At the PBEsol level, zinc-blende CdS (F-43m) shows a Poisson's ratio (Hill average) of 0.370, a longitudinal speed of sound in a polycrystal of 4.205 km/s, a transverse speed of sound in a polycrystal of 1.912 km/s and an elastic Debye temperature of 220.0 K. In the lab, CdS (P63mc) shows a longitudinal speed of sound of 4.5 km/s (single crystal, 300 K, piezoelectrically active mode). In the lab, CdS (hexagonal, P63mc) shows a Poisson's ratio of 0.38 (293 K, polycrystal average from single-crystal data). In the lab, CdS (hexagonal, class 6mm, P63mc) shows a transverse speed of sound of 1800 m/s, or 1.8 km/s (piezoelectrically stiffened shear mode v4D). In the lab, CdS (wurtzite, P63mc) shows a Debye temperature of 215 K (calorimetric, low-temperature limit).
According to PBEsol, InTi₇N₂ (Fm-3m) has a Poisson's ratio (Hill average) of 0.309, a longitudinal speed of sound in a polycrystal of 6.968 km/s, a transverse speed of sound in a polycrystal of 3.663 km/s and an elastic Debye temperature of 503.8 K.
At the optB86b-vdW level, TiRu3C (Pm-3m) shows a Poisson's ratio (Hill average) of 0.241, a longitudinal speed of sound in a polycrystal of 7.408 km/s, a transverse speed of sound in a polycrystal of 4.327 km/s and an elastic Debye temperature of 610.4 K.
According to PBEsol, SnZnZrAl (Pmmm) has a Poisson's ratio (Hill average) of 0.294, a longitudinal speed of sound in a polycrystal of 4.851 km/s, a transverse speed of sound in a polycrystal of 2.619 km/s and an elastic Debye temperature of 330.4 K.
According to HSE06, Sc6Al2O (Fm-3m) has a Poisson's ratio (Hill average) of 0.244, a longitudinal speed of sound in a polycrystal of 6.837 km/s, a transverse speed of sound in a polycrystal of 3.976 km/s and an elastic Debye temperature of 490.8 K.
According to optPBE-vdW, InZr₃B (Pm-3m) has a Poisson's ratio (Hill average) of 0.227, a longitudinal speed of sound in a polycrystal of 5.732 km/s, a transverse speed of sound in a polycrystal of 3.405 km/s and an elastic Debye temperature of 410.8 K.
At the PBEsol level, Ti₃Ge (Pm-3n) shows a Poisson's ratio (Hill average) of 0.309, a longitudinal speed of sound in a polycrystal of 6.072 km/s, a transverse speed of sound in a polycrystal of 3.191 km/s and an elastic Debye temperature of 426.4 K.
According to PBEsol, CuMo₃ (Immm) has a Poisson's ratio (Hill average) of 0.367, a longitudinal speed of sound in a polycrystal of 5.780 km/s, a transverse speed of sound in a polycrystal of 2.650 km/s and an elastic Debye temperature of 364.3 K.
According to LDA, ZnTlF₃ (Pm-3m) has a Poisson's ratio (Hill average) of 0.332, a longitudinal speed of sound in a polycrystal of 4.262 km/s, a transverse speed of sound in a polycrystal of 2.139 km/s and an elastic Debye temperature of 301.8 K.
According to PET-OMAD-S (machine-learned potential), half-Heusler AlLiSi has a Poisson's ratio (Hill average) of 0.197, a longitudinal speed of sound in a polycrystal of 8.188 km/s, a transverse speed of sound in a polycrystal of 5.029 km/s and an elastic Debye temperature of 641.4 K.
According to r²SCAN, Al₄ZrY (F-43m) has a Poisson's ratio (Hill average) of 0.171, a longitudinal speed of sound in a polycrystal of 7.161 km/s, a transverse speed of sound in a polycrystal of 4.512 km/s and an elastic Debye temperature of 555.8 K.
At the HSE06 level, BaKAs (F-43m) shows a Poisson's ratio (Hill average) of 0.284, a longitudinal speed of sound in a polycrystal of 3.372 km/s, a transverse speed of sound in a polycrystal of 1.853 km/s and an elastic Debye temperature of 180.4 K.
According to LDA, RuTaWV (F-43m) has a Poisson's ratio (Hill average) of 0.318, a longitudinal speed of sound in a polycrystal of 5.431 km/s, a transverse speed of sound in a polycrystal of 2.805 km/s and an elastic Debye temperature of 383.4 K.
At the PBE0+SOC level, PbIrNb (F-43m) shows a Poisson's ratio (Hill average) of 0.337, a longitudinal speed of sound in a polycrystal of 4.509 km/s, a transverse speed of sound in a polycrystal of 2.236 km/s and an elastic Debye temperature of 273.6 K.
At the optB88-vdW level, MgSc3O (Pm-3m) shows a Poisson's ratio (Hill average) of 0.221, a longitudinal speed of sound in a polycrystal of 7.173 km/s, a transverse speed of sound in a polycrystal of 4.291 km/s and an elastic Debye temperature of 539.5 K.
At the PBEsol level, Cd₃GeN (Pm-3m) shows a Poisson's ratio (Hill average) of 0.428, a longitudinal speed of sound in a polycrystal of 3.627 km/s, a transverse speed of sound in a polycrystal of 1.287 km/s and an elastic Debye temperature of 164.1 K.
According to PBEsol, Ag₄PdCa (F-43m) has a Poisson's ratio (Hill average) of 0.333, a longitudinal speed of sound in a polycrystal of 4.075 km/s, a transverse speed of sound in a polycrystal of 2.038 km/s and an elastic Debye temperature of 256.9 K.
At the PBEsol level, Sr4Mn4Sn3Ge (I4mm) (remark: not the ground state) shows a Poisson's ratio (Hill average) of 0.258, a longitudinal speed of sound in a polycrystal of 3.663 km/s, a transverse speed of sound in a polycrystal of 2.091 km/s and an elastic Debye temperature of 235.1 K.
According to PBEsol, LaYPtZn (Amm2) has a Poisson's ratio (Hill average) of 0.372, a longitudinal speed of sound in a polycrystal of 3.464 km/s, a transverse speed of sound in a polycrystal of 1.564 km/s and an elastic Debye temperature of 183.1 K.
At the PET-OMAD-S (machine-learned potential) level, B2 RuTi shows a Poisson's ratio (Hill average) of 0.286, a longitudinal speed of sound in a polycrystal of 6.260 km/s, a transverse speed of sound in a polycrystal of 3.429 km/s and an elastic Debye temperature of 471.1 K.
At the HSEsol level, RuScSr₂O₆ (Fm-3m) (remark: not the ground state) shows a Poisson's ratio (Hill average) of 0.259, a longitudinal speed of sound in a polycrystal of 7.556 km/s, a transverse speed of sound in a polycrystal of 4.312 km/s and an elastic Debye temperature of 617.8 K.
According to PBEsol, AlAu₄Sc (F-43m) has a Poisson's ratio (Hill average) of 0.385, a longitudinal speed of sound in a polycrystal of 3.787 km/s, a transverse speed of sound in a polycrystal of 1.641 km/s and an elastic Debye temperature of 208.7 K.
According to PBEsol, ZnNi₄Yb (F-43m) has a Poisson's ratio (Hill average) of 0.309, a longitudinal speed of sound in a polycrystal of 4.875 km/s, a transverse speed of sound in a polycrystal of 2.561 km/s and an elastic Debye temperature of 363.2 K.
At the LDA level, GaPtV (F-43m) shows a Poisson's ratio (Hill average) of 0.353, a longitudinal speed of sound in a polycrystal of 4.970 km/s, a transverse speed of sound in a polycrystal of 2.368 km/s and an elastic Debye temperature of 314.3 K.